- ZrO₂ (polar orthorhombic Pca2₁) doped with Al on 6.25% of the cation sublattice and charge-balanced by vacancies on 1.56% of O sites, Zr₃₀Al₂O₆₃ SQS supercell, one configuration, matched to the polar phase's (001) plane at +2% biaxial strain, own lowest-energy orientation: LDA (remark: not checked against measurements; the polar phase is strongly distorted) energy relative to the polar Pca21 film -10.0 meV per formula unit
- hafnium silicate (space group #141), lanthanum-for-hafnium substitution (LaHf), ground-state configuration in each charge state: HSE06 (remark: the supercell may bias an open shell's anisotropy; not checked against measurements) slope of the formation energy with tensile biaxial strain in the (001) plane (charge +1, Fermi level at the valence band top) -285 meV/%, slope of the formation energy with tensile strain under uniaxial stress along [100] (charge +1, Fermi level at the valence band top, minimum over orientations) -139 meV/%, slope of the formation energy with tensile strain under uniaxial stress along [100] (charge +1, Fermi level at the valence band top, maximum over orientations) -133 meV/%
- Mg substituting for one Mo atom in the first layer of the Mo(110) surface: BEEF-vdW on rescaled rev-vdW-DF2 geometries (remark: the same calculation in rev-vdW-DF2 missed its lab check on pure metals) substitution energy (Mg taken from solid Mg, Mo returned to solid Mo) -0.43 eV, segregation energy (from the like site 4.4 Å deep, negative if this site is favored) -1.18 eV
- amorphous In-Ga-Zn-O (In:Ga:Zn = 3:1:2), 36 In atoms, quenched, defect-free, sample ID 2: LAK on r2SCAN geometries (remark: such values missed their lab check, which had only other elements; a learned potential made the glass) mean size of the quadrupole coupling C_Q of ¹¹⁵In (over all) 191 MHz, mean size of the quadrupole coupling C_Q of ¹¹⁵In (over the 17 bonded to 5 O) 220 MHz, mean size of the quadrupole coupling C_Q of ¹¹⁵In (over the 18 bonded to 6 O) 164 MHz
- amorphous HfO₂ with 6.7 OH/nm², reaction O-[C6H11]* + HfCp(NMe2)3 → O-Hf(C5H5)(NMe2)2* + [C6H11]NMe2 (HfCp(NMe2)3 = (cyclopentadienyl)tris(dimethylamido)hafnium) at a full inhibitor layer of 3-hexyne (bound by hexyne + H* → C6H11*; 2.5 per nm²), less one molecule per cell,, in-plane cell area 1.19 nm²: r2SCAN+rVV10 (remark: not checked against measurements; one patch of a glass that a learned potential made) reaction energy (from the separated reactants to the adsorbed products) -1.84 eV, reaction energy (from the separated reactants to the separated products) -1.23 eV
- a 5-atom Mo cluster on Ru(0001), unreacted with the surface: RPBE (remark: the same calculation in r2SCAN+rVV10 missed its lab check) energy of the heaped or upright form less the flat-lying form 1.22 eV
- the reaction SiCl2N(C(CH3)(NCH3))(CH3)* → Me-amd* + SiCl2* on Co/Si-terminated CoSi(100), Me-amd: N,N'-dimethylacetamidinate: r2SCAN+rVV10//rev-vdW-DF2 (remark: the same calculation in rev-vdW-DF2 missed its lab check; the slab's lower magnetic state isn't used) activation barrier from the adsorbed reactant 0.64 eV
- amorphous In-Ga-Zn-O (In:Ga:Zn = 2:2:1), O atom (bonded to 2 In and 1 Zn; 3.54 Å from the defect) at interstitial H (charge +1; as a hydroxyl; nearest metals Ga at 2.5 Å, Zn at 2.6 Å, In at 2.8 Å, In at 2.8 Å and In at 3.0 Å): r2SCAN (remark: not checked against measurements; a learned potential made the glass; without the cell's charged background, about 0.2 eV higher per unit of positive charge; with the core hole its sign may differ) initial-state O 1s binding-energy shift (relative to its element's mean in the defect-free film) -0.61 eV, initial-state O 1s binding-energy shift (relative to the same atom without the defect) 0.05 eV
- gas-phase dissociative electron attachment e⁻ + Zn(allyl)2 → Zn(allyl)⁻ + allyl: B2GP-PLYP-D3(BJ)//ωB97X-D3(BJ) (remark: not checked against measurements) thermochemical threshold energy at 0 K 1.17 eV
- stack of α-In2Se3 (fourfold side down), α-In2Se3 (fourfold side down) and α-In2Se3 (fourfold side up) (bottom to top) in AbBcA BcCaB CbAaC stacking, stacking listed bottom to top, anions in uppercase: HSE06 on r2SCAN+rVV10 geometries (remark: not checked against measurements) share of the conduction band minimum on layer 2 from the bottom 7 %, share of the conduction band minimum on layer 3 from the bottom 1 %
- gas-phase dissociation BiMe⁺ → Bi⁺ + CH3: ωB97M-V//ωB97X-D3(BJ) (remark: not checked against measurements; may be wrong, to judge by measurements; an atom's spin-orbit lowering may be too small) dissociation energy at 0 K 1.64 eV
- B2 RuAl (space group Pm-3m), Co on Ru's site: PBEsol (remark: not checked against measurements) relaxation volume -3.2 Å³, local moment on the solute 0.0 μB, change in the total moment from the defect 0.0 μB, slope of the formation energy with tensile biaxial strain in the (001) plane 46 meV/%, slope of the formation energy with tensile strain under uniaxial stress along [100] 16 meV/%
- amorphous In-Ga-Zn-O (In:Ga:Zn = 1:3:6), Ga atom (bonded to 4 O; 3.64 Å from the defect) at an O vacancy holding one H (charge -1; as H on metal; the missing O was bonded to 1 Ga and 3 Zn; nearest metals Ga at 1.7 Å, Zn at 2.0 Å, Zn at 2.7 Å, Zn at 3.1 Å and Zn at 3.2 Å): r2SCAN (remark: such values missed their lab check; a learned potential made the glass; it may ionize in a larger cell; metals trap two of the electrons, and in HSE06 such forms are almost never as stable as charge +1) quadrupole coupling C_Q of ⁷¹Ga -13.4 MHz, field-gradient asymmetry η 0.73
- F-covered Si(100)-p(2×1) with all dimers doubly occupied (one F per dimer Si), C atom (bonded to H, N and C; one of 2 alike) of intact adsorbed pyridine, adsorbed at an areal density of 0.85/nm²: r2SCAN on r2SCAN+rVV10 geometries (remark: at best metastable, as a reacted form is lower) Bader charge of C (ground state) 0.45 e
- electron-impact ion-pair formation from gas-phase Ga(SiH₃)₃ yielding Ga(SiH₃)₂⁺ and SiH₃⁻: PBE0-D3(BJ)//ωB97X-D3(BJ) (remark: not checked against measurements) thermochemical threshold energy at 0 K 7.68 eV
- α-cristobalite SiO2(101) with 4.9 single silanols per nm², etch step (*NH)2(*O)SiF + HF(g) + H2O(g) → (*NH)(*O)SiF2···*NH2 + H2O(g) (HF adding across the Si-N back bond, with H2O as the proton's relay; NH in place of two of the site's O neighbours), 1.63 nm² cell: transition-state theory on HSE06-D3(BJ)//r2SCAN+rVV10 (remark: r2SCAN+rVV10 missed its lab check on barriers) log10 of the rate constant of crossing the barrier in s⁻¹ (from the adsorbed state, 25 °C) -3.8, log10 of the rate constant of crossing the barrier in s⁻¹ (from the adsorbed state, 250 °C) 2.8, log10 of the rate constant of crossing the barrier in s⁻¹ (from the adsorbed state, 600 °C) 6.3
- FeBr₂(CO)⁺ + CO + 2e⁻ channel in electron ionization of gas-phase FeBr₂(CO)₂: PBE0-D3(BJ)//ωB97X-D3(BJ) (remark: not checked against measurements) thermochemical threshold energy at 0 K 9.78 eV
- gas-phase dissociation MoO(OMe)2⁻ → Mo(OMe)2 + O⁻: ωB97M-V//ωB97X-D3(BJ) (remark: not checked against measurements; unsure, as CCSD(T) disagrees; a ground state's spin is unsure) dissociation energy at 0 K 6.24 eV
- amorphous Si2N2O, one triplet O2 molecule: transition-state theory on rev-vdW-DF2 on r2SCAN+rVV10 geometries (remark: not checked against measurements; a learned potential made the glass; the search can miss sites where the gas takes an electron or reacts; for the intact gas, which may also react with the glass; uncertain by an order of magnitude or more; a real film may be far more permeable; in some cells the gas is partly an ion, which semilocal DFT favours, or the gas reacts beyond the saddle, or another electronic state may be lower, or some of the gas's spin passes to the glass) log10 of the permeability in mol/(m s Pa) (dilute gas, 25 °C, median over 5 cells) -71.3, log10 of the permeability in mol/(m s Pa) (dilute gas, 200 °C, median over 5 cells) -50.8, log10 of the permeability in mol/(m s Pa) (dilute gas, 400 °C, median over 5 cells) -40.4, log10 of the permeability in mol/(m s Pa) (dilute gas, 900 °C, median over 5 cells) -29.7
- fcc iridium (space group #225), vacancy-mediated vanadium diffusion on the iridium sublattice, path: the lowest for long-range travel: RPBE (remark: a rival form or path lies close; the same calculation in PBEsol missed its lab check) migration volume (positive if pressure raises the barrier) 3.3 Å³, slope of the migration barrier with tensile biaxial strain in the (111) plane (minimum over orientations) -165 meV/%, slope of the migration barrier with tensile biaxial strain in the (111) plane (maximum over orientations) -80 meV/%, slope of the migration barrier with tensile strain under uniaxial stress along [100] (minimum over orientations) -142 meV/%, slope of the migration barrier with tensile strain under uniaxial stress along [100] (maximum over orientations) 25 meV/%
- the gas-phase dissociative ionization e⁻ + Ga(O2CH) → Ga⁺ + O2CH + 2 e⁻: ωB97M-V//ωB97X-D3(BJ) (remark: not checked against measurements) thermochemical threshold energy at 0 K 10.73 eV
- metal-insulator-metal stack (amorphous Al₂O₃, Mo(110) electrodes, O excess of 6.2 atoms/nm²), added Mg atom (bonded to 5 O at 1.93 to 2.33 Å; 2.5 Å into the amorphous Al2O3 from the electrode's outer plane) at Mg on Al's site (2.5 Å into the amorphous Al2O3 from the electrode's outer plane) in a stack: r2SCAN ΔSCF (remark: atoms' shifts narrowly missed their lab check; one small model of the interface; the stack has a lower, rebuilt form; the oxide's binding energies are probably too high) core-level Mg 2p binding energy (from the Fermi level, calibrated to one measured line) 49.35 eV
- wz-AlN with a cation-site Y concentration of 33.3%, (0001) film, +2% biaxial strain, one Al₃₂Y₁₆N₄₈ SQS, single-domain: r2SCAN+rVV10 (remark: this method missed its lab check) piezoelectric constant d33,f of a clamped film (along its normal) 11.38 pm/V
- the gas-phase dissociative ionization e⁻ + TaCl4(OiPr) → TaCl3(OiPr) + Cl⁺ + 2 e⁻: PBE0-D3(BJ)//ωB97X-D3(BJ) (remark: not checked against measurements) thermochemical threshold energy at 0 K 16.90 eV
- gaseous Rh(CO)3: ωB97M-V//PBE0-D3(BJ) ground-state spin multiplicity 2
- InGaZnO₄ in a low-density amorphous state at 4.75 g/cm³, O atom (bonded to 2 In, 1 Ga and 1 Zn at 1.82 to 2.54 Å), quenched, defect-free, sample ID 4: r2SCAN with semicore states (remark: such values missed their lab check; a learned potential made the glass) quadrupole coupling C_Q of ¹⁷O 4.36 MHz
- bare Cu(111), reaction Ta(NMe2)5 → Ta(NMe2)4* + NMe2* (Ta(NMe2)5 = pentakis(dimethylamido)tantalum) at a full inhibitor layer of acetylacetone (enol) (bound by Hacac → C5H7O2* + ½ H2; 2.7 per nm²), 1.48 nm² cell: r2SCAN+rVV10 (remark: an unconfirmed saddle; the inhibitors move aside, over an unknown barrier) reacting Ta-N distance at the transition state 3.43 Å, reacting N-Cu distance at the transition state 2.04 Å
- the gas-phase dissociation Si(NHSiMe3) → Si + NHSiMe3: r2SCAN-D4//ωB97X-D3(BJ) (remark: not checked against measurements) bond dissociation energy at 0 K 4.48 eV
- isolated slab with 6 metal-atom layers built from bulk ferroelectric Pca21 ZrO₂ in the (010) orientation, polar axis ∥ c, double-sided H₂O adsorption at 3 per 27 Å² per face: HSE06 on r2SCAN+rVV10 geometries (remark: not checked against measurements; some molecules are loosely bound and turn easily; sensitive to the arrangement of H; the k-mesh can miss a band edge) electron affinity (from the bulk band edge, mean of both faces) 1.67 eV
- fluorinated rutile TiO₂(110) surface with 5.2 terminal and 5.2 bridging F atoms per nm², etch step *TiF2 + *O + HF(g) + HF(g) → *TiF2-F + *O-H + HF(g) (HF splitting its H-F bond over TiF2 and O, with a second HF as the proton's relay), initial bond lengths of one Ti at the site: Ti–O 1.86, 1.90, 1.90, 2.02 Å and Ti–F 1.97, 1.97 Å, 1.15 nm² cell: HSE06-D3(BJ)//r2SCAN+rVV10 (remark: not checked against measurements; other bonds change too; sensitive to the slab's thickness; the surface is metastable, as it has a lower form) reaction energy (from the separated reactants to the separated products, at the best site found) -0.82 eV
- asymmetric 44.4° grain boundary (1 -11 5)/(-1 -1 1) (Σ21) in CsCl-type RhAl: PBEsol (remark: not checked against measurements) grain boundary energy 1.64 J/m²
- gaseous La(SH), name: (sulfanyl)lanthanum: PBE0-D3(BJ)//ωB97X-D3(BJ) (remark: not checked against measurements; not a one-electron transition, so may not be a spectrum's first strong band) vertical ionization energy 5.59 eV